DFT results

BaAgSeF in P4/nmm, tetragonal was studied in DFT (PBEsol), where its volume per atom equals 21.5 Å³/atom.
cesium magnesium tribromide (CsMgBr3) in P63/mmc, hexagonal (lattice fixed to that of CsMgCl3) was studied in HSE06 hybrid DFT, where its calculated Eg (direct) equals 5.613 eV.